Calculations on a Br atom (in AlBr; bonded to Al) of the adsorbed product of the step O-H* + O-AlBr2* → (O)2AlBr* + HBr (earlier: AlBr3 monomer binds at O-H and loses Br as HBr) on hydroxylated α-Al2O3(0001) (15.3 bridging OH/nm²) (adsorbed at a surface density of 0.73 × 10¹⁴ per cm²) with r2SCAN+rVV10 (remark: the product may have lower forms) yield a bond length Br-Al of 2.30 Å and a height above the adsorbate-free surface's top heavy atom of 2.9 Å.